## reaction Ru(EtCp)2* → Ru(cyclo[C(CHCH3)CHCHCHCH])(EtCp)* + H* on Al-terminated RuAl(100) precovered with 6.2 CH3 per nm², A = 1.61 nm²
rev-vdW-DF2 results
C–H distance in the transition state, breaking bond: 2.48 Å
TS imaginary mode frequency with a frozen slab (absolute value): 38 cm⁻¹
Bader charge on the adsorbate in the transition state (net): -0.34 e
ZPE difference between transition state and initial state: -0.17 eV

## reaction Rh(acac)(cod)* → Rh(CH3C(O)CHC(CH2)O)(cod)* + H* on Rh(211) precovered with 4.5 Si per nm², 1.78 nm² cell, acac: acetylacetonate, cod: 1,5-cyclooctadiene
rev-vdW-DF2 results
C–H distance in the transition state, breaking bond: 1.50 Å
TS imaginary mode frequency with a frozen slab (absolute value): 919 cm⁻¹
Bader charge on the adsorbate in the transition state (net): -1.37 e
ZPE difference between transition state and initial state: -0.18 eV